Computed values

Q: What does r²SCAN+rVV10 with HSE06 band edges give for WS2 on ZrS3 (remark: this method failed a lab check: barrier for holes)?
A: The E_v(ZrS3) - E_v(WS2) is -0.744 eV.

Task: estimate the HSE06 + SOC result for GaSb0.375As0.625/In0.25Al0.125Ga0.625As on a (001) In0.125Al0.875As substrate.
Answer: E_c(In0.25Al0.125Ga0.625As) - E_c(GaSb0.375As0.625) -0.210 eV, E_v(GaSb0.375As0.625) - E_v(In0.25Al0.125Ga0.625As) 0.493 eV, calculated band gap of GaSb0.375As0.625 0.827 eV and calculated band gap of In0.25Al0.125Ga0.625As 1.11 eV

Q: What does r²SCAN+rVV10 with HSE06 band edges give for the cubic RuSi(110)/cubic AlP(110) heterojunction?
A: The E_v(RuSi) - E_v(AlP) is 1.44 eV and the E_c(RuSi) - E_c(AlP) is -0.132 eV.

Task: estimate the r²SCAN+rVV10 result for the hexagonal BaAg5(11-21)/tetragonal TaAs(001) interface.
Answer: shortest interfacial contact distance 2.74 Å and work function difference (BaAg5 minus TaAs) -0.991 eV

Task: estimate the r²SCAN+rVV10 result for the CaF2-type NiSi2(110)/orthorhombic Nb2B3(010) interface.
Answer: ideal work of separation (W_sep) 3.81 J m-2, shortest interfacial contact distance 2.40 Å and work function difference (NiSi2 minus Nb2B3) 0.620 eV

Task: estimate the DFT (r2SCAN) result for amorphous MgN0.18O0.73 deposited on 4H-SiC (remark: a learned potential made the glass).
Answer: volumetric mass density of the gate dielectric 2.82 g/cm3 and high-frequency dielectric constant of the insulator 3.38

Q: What does DFT (r2SCAN) give for FeSi-type ruthenium monosilicide?
A: The net spin moment is 0.00 Bohr magnetons per atom.

Q: What does r²SCAN+rVV10 with HSE06 band edges give for face-centered cubic Al(110)/monoclinic Zn3Mo2O9(001) (remark: this method failed a lab check: a barrier's change between two metals on one substrate)?
A: The barrier height Φ_Bn is 0.759 eV and the barrier height Φ_Bp is 3.65 eV.

Q: What does r²SCAN+rVV10 give for Ni(111) in contact with orthorhombic perovskite-type LaScO3(001)?
A: The interface distance d_int is 1.74 Å.

Q: What does r²SCAN+rVV10 give for the cubic GaAs(110)/rhombohedral RbNdO2(10-14) interface?
A: The ideal work of separation (W_sep) is 0.583 J m-2, the shortest interfacial contact distance is 1.85 Å and the interface dipole potential step ΔV is 2.21 eV.

Task: estimate the r²SCAN+rVV10 result for the trigonal NiTe2(0001)/face-centered cubic Au(111) interface.
Answer: ideal work of separation (W_sep) 1.21 J m-2, shortest interfacial contact distance 2.76 Å and work function difference (NiTe2 minus Au) -0.567 eV

Task: estimate the r²SCAN with hybrid band edges result for amorphous Al0.8Si0.2O1.37N0.15 deposited on GaN (remark: a learned potential made the glass).
Answer: valence band offset (barrier for holes) 0.919 eV

Task: estimate the r²SCAN+rVV10 with HSE06 band edges result for the hexagonal GaN(11-20)/hexagonal AlN(11-20) heterojunction, fit 2.
Answer: E_v(GaN) - E_v(AlN) 0.758 eV and E_c(GaN) - E_c(AlN) -1.69 eV
Experimentally, the interface of AlN with GaN has a conduction band offset of 2 eV (AlN's edge is the higher). Experimentally, the interface of AlN with GaN (wurtzite) has a valence band offset of 0.7 eV (in size).

Q: What does DFT (r2SCAN) give for the TbMnSi2 (150) surface (No. 63)?
A: The specific surface energy is 1.26 J m-2.

Q: What does r²SCAN+rVV10 give for the tetragonal Ta5Si3(110)/tetragonal TiGa3(101) interface?
A: The ideal work of separation (W_sep) is 4.36 J m-2, the shortest interfacial contact distance is 2.46 Å and the work function difference (Ta5Si3 minus TiGa3) is -0.217 eV.

Q: What does r²SCAN with hybrid band edges give for amorphous Sc2Sn2O7 deposited on 4H-SiC (remark: a learned potential made the glass; this method failed a lab check: barrier for electrons)?
A: The conduction band offset (Sc2Sn2O7 relative to 4H-SiC) is -1.06 eV.

Q: What does HSE06 + SOC give for Ga0.4375In0.5625P/AlAs on a (110) GaAs substrate?
A: The E_c(AlAs) - E_c(Ga0.4375In0.5625P) is -0.00334 eV, the E_v(Ga0.4375In0.5625P) - E_v(AlAs) is 0.122 eV, the calculated band gap of Ga0.4375In0.5625P is 1.85 eV and the calculated band gap of AlAs is 1.97 eV.

Task: estimate the r²SCAN+rVV10 result for the cubic HoTl(110)/brownmillerite Ca2Al2O5(010) interface (remark: this method failed a lab check: work of separation).
Answer: ideal work of separation (W_sep) 2.10 J m-2

Task: estimate the r²SCAN+rVV10 result for the monoclinic Ni3Sn4(20-1)/hexagonal ScAl3C3(0001) interface (remark: this method failed a lab check: work of separation).
Answer: ideal work of separation (W_sep) 1.77 J m-2

Q: What does DFT (r2SCAN) give for a Hf2Si/Si(001) Schottky junction?
A: The interface energy per unit area is 1.19 J m-2.

Task: estimate the r²SCAN+rVV10 result for Cmcm BaPd(010) on Pnma SrY2O4(001).
Answer: shortest interfacial contact distance 2.53 Å and interface dipole potential step ΔV 0.169 eV

Task: estimate the r²SCAN+rVV10 result for Pm-3m CsAu(110) on P21/c As2S3(010).
Answer: ideal work of separation (W_sep) 0.491 J m-2, shortest interfacial contact distance 2.89 Å and interface dipole potential step ΔV -1.27 eV

Task: estimate the r²SCAN with hybrid band edges result for amorphous Sc0.6Hf0.4O1.7 on 4H-SiC (remark: a learned potential made the glass; this method failed a lab check: barrier for electrons).
Answer: conduction band offset (Sc0.6Hf0.4O1.7 relative to 4H-SiC) 0.770 eV

Task: estimate the DFT (r2SCAN) result for Pt with In in solid solution (600 K).
Answer: segregation energy at the most favourable site -0.440 eV and solute relaxation volume 3.46 Å^3